DFT results

Formula  Symmetry  System  Theory  Remark  ¹⁷⁷Hf isotropic hyperfine parameter a_iso [MHz]  Axial hyperfine constant b of hafnium-177 with A∥ = a + 2b [MHz]
monoclinic hafnium oxide  No. 14  defect pair of N at an interstitial site and H at an interstitial site, charge +1, spin 1/2, about C1 symmetry, nucleus: Hf with 7 O at 2.07 to 2.29 Å and 1 N at 2.69 Å, 2.69 Å from the atom with the most spin  HSE06 hybrid DFT  this charge is never the stable one; the isotropic part lacks core polarization  -6.17  0.28